DFT results

## 2H-aluminum nitride, vanadium on the Al site, charge 0, spin 1, about C3v symmetry, nucleus: Al with 4 N at 1.88 to 1.90 Å, 3.13 Å from the atom with the most spin, mean of 6 alike
DD-PBE0 on HSE06 geometries results
remark: the isotropic part lacks core polarization
isotropic ²⁷Al HFCC: 7.66 MHz
b(²⁷Al) = (A∥ − A_iso)/2: 0.83 MHz

## α-aluminum oxide, Bi on the Al site, charge +1, spin 1/2, about C3 symmetry, nucleus: Al with 6 O at 1.84 to 2.01 Å, 2.93 Å from the atom with the most spin
r2SCAN on HSE06 geometries results
remark: the isotropic part lacks core polarization
isotropic ²⁷Al HFCC: -3.49 MHz
b(²⁷Al) = (A∥ − A_iso)/2: 0.29 MHz